First-principles data

LAK on r2SCAN geometries predicts that a Zn atom (neighbours O at 1.94, 1.95 and 2.01 Å; H at 1.61 Å; nearest metal Zn at 2.93 Å; 1.61 Å from the defect) at interstitial H (charge -1; as H on metal; nearest metals Zn at 1.6 Å, Ga at 1.7 Å, Ga at 3.1 Å, Zn at 3.2 Å and Zn at 3.4 Å) in amorphous Ga-Zn oxide (Ga:Zn = 1:5) (remark: such values missed their lab check; a learned potential made the glass; usually not the lowest form at this charge) has a zinc-67 quadrupolar coupling C_Q of -10.1 MHz and a η$_{Q}$ of 0.27.

LAK on r2SCAN geometries gives a Zn atom (bonded to 4 O; 3.23 Å from the defect) at an O vacancy holding one H (charge +1; as H on metal; the missing O was bonded to 4 Zn; nearest metals Zn at 1.9 Å, Zn at 1.9 Å, Zn at 2.1 Å, Zn at 2.6 Å and Zn at 3.2 Å) in amorphous In-Zn oxide (In:Zn = 1:5) (remark: such values missed their lab check; a learned potential made the glass) a zinc-67 quadrupolar coupling C_Q of 17.4 MHz.

HSE06 on r2SCAN geometries gives a Zn atom (bonded to 3 O; to 4 O without the defect; 1.70 Å from the defect) at an O vacancy with one H 2.3 Å away (charge -1; as H on metal; the missing O was bonded to 1 Ga and 3 Zn; the metals nearest to the vacant site are Ga at 1.5 Å, Zn at 1.7 Å, Zn at 1.7 Å, Zn at 2.6 Å and In at 3.4 Å) in amorphous In-Ga-Zn oxide (In:Ga:Zn = 1:3:6) (remark: such values missed their lab check; a learned potential made the glass; metals trap two of the electrons, and in HSE06 such forms are almost never as stable as charge +1) a zinc-67 quadrupolar coupling C_Q of 13.2 MHz.